First-principles data

Calculations on La5AcN6 (C2/m) with DFT-r2SCAN yield a shortest La–N distance of 2.60 Å and a shortest Ac–N distance of 2.72 Å. With DFT-r2SCAN, we obtain for Li2PdP2O7 (Imma) a shortest P–O distance of 1.50 Å, a shortest Li–O distance of 1.94 Å and a shortest Pd–O distance of 2.03 Å. With DFT-r2SCAN, we obtain for Pd12Te (P-1) a shortest Pd–Te distance of 2.62 Å and a Pd–Pd nearest-neighbor distance of 2.74 Å. With r2SCAN+rVV10, we obtain for C24H12Cl4N4O2S8 (P-1, #2) a shortest C–S distance of 1.72 Å. Calculations on Cs3TcH8 (cesium technetium hydride) (I-42m, #121) with DFT-r2SCAN yield a shortest Tc–H distance of 1.68 Å and a shortest Cs–H distance of 2.95 Å. Calculations on the Pd-Al-Sn compound Pd4AlSn (Pnma, #62) with DFT-r2SCAN yield a shortest Pd–Al distance of 2.49 Å and a shortest Pd–Sn distance of 2.62 Å. Calculations on Tl4Pa3NbO12 (Im-3m) with DFT-r2SCAN yield a shortest Nb–O distance of 2.04 Å, a shortest Pa–O distance of 2.15 Å and a shortest Tl–O distance of 3.04 Å. With DFT-r2SCAN, we obtain for WNi9Sb2 (tungsten nickel antimonide) (P4/mmm, #123) a Ni–Ni nearest-neighbor distance of 2.51 Å, a shortest W–Ni distance of 2.51 Å and a shortest Ni–Sb distance of 2.58 Å.